DFT results

formula & space group & case & theory & result \\
\hline
Sc$_{4}$Co & #87 & -0.5% biaxial strain in the (100) plane & PBEsol & density of states within about 0.2 eV of the Fermi level 1.210 states/eV per atom; energy relative to the unstrained cell 0.236 meV/atom; mean in-plane stress, positive in tension -0.380 GPa \\
CuAgS$_{2}$C$_{2}$O$_{6}$F$_{6}$ & #146 & - & SevenNet-0+D3(BJ) (machine-learned potential) & formation energy -1.2 eV/atom \\